Calculated properties

DFT-PBEsol run on monoclinic Mg2Pd2In3(100) in C2/m, no. 12, 13.7 Å film finished: work function = 4.11 eV
DFT-PBEsol run on monoclinic Mg2Sc3GaO8 in Cm, no. 8 finished: theoretical widest gap near the Fermi level = 3.531 eV, theoretical gap between filled and empty levels = 3.531 eV
optB88-vdW run on hexagonal HfRh6Ge3P in P-6m2, no. 187, gallium replacing germanium, 1 in 9 finished: density of states within about 0.4 eV of the Fermi level = 0.460 states/eV per atom
rVV10 run on Ta2W2SSe7 in P3m1, Sb substituting for Se (site 3 of 7), 1 in 21 finished: substitution energy = 2.03 eV